Computed values

[transition-state theory on HSE06-D3(BJ)//r2SCAN+rVV10] a-Al₂O₃ with a surface OH coverage of 7.2 per nm², reaction O-H* + MoO2Cl2 → O-MoO2Cl* + HCl at a full inhibitor layer of methanethiol (bound by MeSH + OH* → CH3S* + H2O; 4.5 per nm²), 1.11 nm² slab cell, gas phase at 10 Pa (remark: not checked against measurements; one patch of a glass that a learned potential made; the slab has a lower form; with estimated vibrations): log10 of the net rate per site in s⁻¹, ignoring competing reactions (250 °C) = -3.5, log10 of the net rate per site in s⁻¹, ignoring competing reactions (400 °C) = -2.7, log10 of the net rate per site in s⁻¹, ignoring competing reactions (550 °C) = -2.2
[transition-state theory on ωB97M-V//r2SCAN+rVV10] NH₂/NH-terminated amorphous Si₃N₄ (4.3 NH₂/nm², 4.3 NH/nm²), reaction [C2H2N3]* + Hf(NMe2)4 → NMe2* + [C2H2N3]Hf(NMe2)3 (Hf(NMe2)4 = tetrakis(dimethylamido)hafnium) at a full inhibitor layer of 1,2,4-triazole (bound by triazole + NH2* → C2H2N3* + NH3; 3.4 per nm²), 1.16 nm² slab cell, gas phase at 10 Pa (remark: not checked against measurements; its edge-sharing tetrahedra may be unusually reactive; one patch of a glass that a learned potential made; the slab has a lower form; with estimated vibrations): log10 of the net rate per site in s⁻¹, ignoring competing reactions (150 °C) = -10.7, log10 of the net rate per site in s⁻¹, ignoring competing reactions (250 °C) = -9.9, log10 of the net rate per site in s⁻¹, ignoring competing reactions (350 °C) = -9.4
[transition-state theory on rev-vdW-DF2//r2SCAN+rVV10] a-TiO₂ with a surface OH coverage of 4.1 per nm², reaction Ru(tmm)(CO)3 → Ru(tmm)(CO)2* + CO (Ru(tmm)(CO)3 = tricarbonyl(trimethylenemethane)ruthenium) at a full inhibitor layer of butylphosphonic acid (bound by BuPO3H2 + OH* → PC4H10O3* + H2O; 3.4 per nm²), less one molecule per cell,, 1.46 nm² slab cell, gas phase at 10 Pa (remark: not checked against measurements; a lower path may exist; no saddle was found; one patch of a glass that a learned potential made; the products lie above the transition state; the reference layer relaxed to a lower form; with estimated vibrations): log10 of the net rate per site in s⁻¹, ignoring competing reactions (150 °C) = -26.3, log10 of the net rate per site in s⁻¹, ignoring competing reactions (250 °C) = -21.4, log10 of the net rate per site in s⁻¹, ignoring competing reactions (350 °C) = -18.0
[transition-state theory on rev-vdW-DF2//r2SCAN+rVV10] a-SiO₂ with a surface OH coverage of 4.1 per nm², reaction O-H* + MoO2Cl2 → O-MoO2Cl* + HCl at a full inhibitor layer of 2,2,6,6-tetramethyl-3,5-heptanedione (enol) (bound by Hthd + OH* → C11H19O2* + H2O; 1.4 per nm²), 1.45 nm² slab cell, gas phase at 10 Pa (remark: not checked against measurements; one patch of a glass that a learned potential made; the reference layer relaxed to a lower form; the slab has a lower form; with estimated vibrations): log10 of the net rate per site in s⁻¹, ignoring competing reactions (250 °C) = -3.9, log10 of the net rate per site in s⁻¹, ignoring competing reactions (400 °C) = -3.1, log10 of the net rate per site in s⁻¹, ignoring competing reactions (550 °C) = -2.6
[transition-state theory on r2SCAN+rVV10] pristine Ru(0001), reaction [C4H7O]* + Ru(PhEt)(Et-chd) → [C4H7O]Ru(PhEt)* + Et-chd (Ru(PhEt)(Et-chd) = (1-ethyl-1,4-cyclohexadiene)(ethylbenzene)ruthenium) at a full inhibitor layer of butanal (bound by butanal → C4H7O* + ½ H2; 3.8 per nm²), less one molecule per cell,, 1.57 nm² slab cell, gas phase at 10 Pa (remark: not checked against measurements; a spectator ligand has slipped on or left its metal; from a constrained structure, not a true saddle; with estimated vibrations): log10 of the net rate per site in s⁻¹, ignoring competing reactions (150 °C) = -7.9, log10 of the net rate per site in s⁻¹, ignoring competing reactions (250 °C) = -6.4, log10 of the net rate per site in s⁻¹, ignoring competing reactions (350 °C) = -5.4
[transition-state theory on r2SCAN+rVV10] amorphous Ta2O5 with 4.7 OH per nm², reaction O-H* + Mo(C6H6)2 → O-Mo(C6H6)(C6H6·H)*, 1.27 nm² cell, gas at 10 Pa (remark: this method missed its lab check on sticking probabilities; a lower path may exist; a structure isn't fully relaxed; one patch of a glass that a learned potential made; the product can fall back, so it assumes a further step that takes 1 s; the slab has a lower form): log10 of the net rate per site in s⁻¹, ignoring competing reactions (150 °C) = -1.9, log10 of the net rate per site in s⁻¹, ignoring competing reactions (250 °C) = -3.4, log10 of the net rate per site in s⁻¹, ignoring competing reactions (350 °C) = -5.1, log10 of the net rate per site in s⁻¹, ignoring competing reactions (450 °C) = -6.3
[transition-state theory on rev-vdW-DF2//r2SCAN+rVV10] pristine Mo(110), reaction [C2H5O]* + HfCl4 → Cl* + [C2H5O]HfCl3 at a full inhibitor layer of ethanol (bound by EtOH → C2H5O* + ½ H2; 5.9 per nm²), 1.54 nm² slab cell, gas phase at 10 Pa (remark: not checked against measurements; from a constrained structure, not a true saddle; the separated products may be too high; the top may be a constrained point on the way into the layer; with estimated vibrations): log10 of the net rate per site in s⁻¹, ignoring competing reactions (150 °C) = -8.5, log10 of the net rate per site in s⁻¹, ignoring competing reactions (250 °C) = -6.9, log10 of the net rate per site in s⁻¹, ignoring competing reactions (350 °C) = -5.8
[transition-state theory on HSE06-D3(BJ)//r2SCAN+rVV10] amorphous HfO2 with 6.7 OH per nm², reaction O-[C3H9Si]* + Hf(NMe2)4 → O-Hf(NMe2)3* + [C3H9Si]NMe2 (Hf(NMe2)4 = tetrakis(dimethylamido)hafnium) at a full inhibitor layer of (diethylamino)trimethylsilane (bound by SiMe3(NEt2) + H* → SiC3H9* + C4H11N; 2.5 per nm²), 1.19 nm² cell, gas at 10 Pa (remark: not checked against measurements; an unconfirmed saddle; one patch of a glass that a learned potential made; other bonds change too; with estimated vibrations): log10 of the net rate per site in s⁻¹, ignoring competing reactions (150 °C) = -20.4, log10 of the net rate per site in s⁻¹, ignoring competing reactions (250 °C) = -17.9, log10 of the net rate per site in s⁻¹, ignoring competing reactions (350 °C) = -16.3
[transition-state theory on rev-vdW-DF2//r2SCAN+rVV10] pristine Cu(111), reaction OctPO3H2 → C8H18O3P* + H* (by O-H scission; OctPO3H2 = octylphosphonic acid), 1.48 nm² slab cell, gas phase at 10 Pa (remark: this method missed its lab check on sticking probabilities; assumes that the H is carried off; crowded by its periodic images): log10 of the net rate per site in s⁻¹, ignoring competing reactions (150 °C) = 4.3, log10 of the net rate per site in s⁻¹, ignoring competing reactions (250 °C) = 4.2, log10 of the net rate per site in s⁻¹, ignoring competing reactions (350 °C) = 3.9, log10 of the net rate per site in s⁻¹, ignoring competing reactions (450 °C) = 3.3
[transition-state theory on rev-vdW-DF2//r2SCAN+rVV10] bare TiN(100), reaction MoO2Cl2 → MoO2Cl* + Cl* at a full inhibitor layer of diethyl sulfide (bound by Et2S → C2H5S* + C2H5*; 2.2 per nm²), less one molecule per cell,, 1.78 nm² cell, gas at 10 Pa (remark: not checked against measurements; from a constrained structure, not a true saddle; the product can fall back, so it assumes a further step that takes 1 s; with estimated vibrations): log10 of the net rate per site in s⁻¹, ignoring competing reactions (250 °C) = -4.7, log10 of the net rate per site in s⁻¹, ignoring competing reactions (400 °C) = -3.5, log10 of the net rate per site in s⁻¹, ignoring competing reactions (550 °C) = -2.6
[transition-state theory on optB88-vdW//r2SCAN+rVV10] bare W(110), reaction MoCp2H2 → C10H11Mo* + H* (by C-H scission; MoCp2H2 = bis(cyclopentadienyl)dihydridomolybdenum) at a full inhibitor layer of bis(dimethylamino)dimethylsilane (bound by SiMe2(NMe2)2 → SiC4H12N* + C2H6N*; 1.3 per nm²), 1.48 nm² cell, gas at 10 Pa (remark: not checked against measurements; an unconfirmed saddle; assumes that the H is carried off; other bonds change too; the inhibitors move aside, over an unknown barrier; the top may be a constrained point on the way into the layer; with estimated vibrations): log10 of the net rate per site in s⁻¹, ignoring competing reactions (150 °C) = -5.4, log10 of the net rate per site in s⁻¹, ignoring competing reactions (250 °C) = -4.6, log10 of the net rate per site in s⁻¹, ignoring competing reactions (350 °C) = -4.0
[transition-state theory on HSE06-D3(BJ)//r2SCAN+rVV10] Cu₂O(100) slab with 5.6 bridge-bonded OH per nm² (native Cu oxide model), reaction HfCp2Cl2 → Hf(C5H5)2Cl* + Cl* (HfCp2Cl2 = dichlorobis(cyclopentadienyl)hafnium), 1.43 nm² slab cell, gas phase at 10 Pa (remark: r2SCAN+rVV10 missed its lab check on sticking probabilities; the product can fall back, so it assumes a further step that takes 1 s; with estimated vibrations): log10 of the net rate per site in s⁻¹, ignoring competing reactions (150 °C) = 0.8, log10 of the net rate per site in s⁻¹, ignoring competing reactions (250 °C) = -0.9, log10 of the net rate per site in s⁻¹, ignoring competing reactions (350 °C) = -3.2, log10 of the net rate per site in s⁻¹, ignoring competing reactions (450 °C) = -4.8